First-principles data

compound, symmetry, case, functional, remark, result
diffusion of the N self-interstitial along the Σ17 (410)[001] symmetric tilt grain boundary in rock-salt TiN, -, -, PBEsol, not checked against measurements; may depend on the cell's width, "Em along [1-40] 3.48 eV; lowest activation energy for migration along the boundary minus that in the bulk 0.04 eV; migration barrier in the easiest direction minus the bulk's, plus the segregation energy -4.15 eV"
AlV2C, P6_3/mmc, titanium diffusing interstitially, r2SCAN, not checked against measurements, "migration barrier within the (001) plane 1.41 eV; upper bound on the migration barrier for three-dimensional diffusion 4.10 eV; dissolution energy of Ti at the rate-limiting saddle point (reference: bulk titanium) 5.00 eV; energy of the true interstitial relative to the lowest-energy configuration, in which it occupies a host site 0.84 eV; Em for the direct interstitial mechanism, solute never residing on a host site 0.82 eV"
Ti2CN, I41/amd, "Fe migration by the interstitial mechanism, an ordered alloy", PBEsol on r2SCAN geometries, not checked against measurements, Em along [100] 0.25 eV; migration energy for three-dimensional diffusion 0.97 eV; dissolution energy of Fe at the rate-limiting saddle point (reference: bulk iron) 6.13 eV
Nb4N3, I4/mmm, "Sc migration by the vacancy mechanism, on Nb's site, paired with a vacancy of Nb", RPBE on r2SCAN geometries, not checked against measurements; activation energies built on it missed their lab check, migration barrier within the (001) plane 3.42 eV; upper bound on the migration barrier for three-dimensional diffusion 4.20 eV; energy of the highest solute–vacancy exchange transition state above the lowest-energy solute–vacancy pair 3.42 eV